First-principles data

[r2SCAN+rVV10] a-Si3N4 slab terminated by NH2 (4.3 nm⁻²) and NH (4.3 nm⁻²), reaction N-H* + HfCl4 → N-HfCl3* + HCl at a full inhibitor layer of benzenethiol (bound by PhSH + NH2* → C6H5S* + NH3; 3.4 per nm²), lateral cell area: 1.16 nm² (remark: one patch of a glass that a learned potential made; the slab has a lower form): q_Bader of the reacting H atom at the transition state = 0.42 e, q_Bader of the reacting Hf atom at the transition state = 2.44 e, q_Bader of the reacting Cl atom at the transition state = -0.55 e